DFT results

1. sulvanite-type Cu$_3$TaS$_4$: GGA-PBE average volume per atom 21 A^3/atom